Computed values

| formula | symmetry | system | functional | remark | Ω_rel for q = -1 with EF at the valence-band maximum [Å³] | relaxation volume in charge state -1 with the Fermi level at the conduction band minimum [Å³] |
|---|---|---|---|---|---|---|
| ZrSiO4 | I41/amd | vacancy of O, in its lowest form at each charge | r2SCAN | not checked against measurements | -0.1 | -4.5 |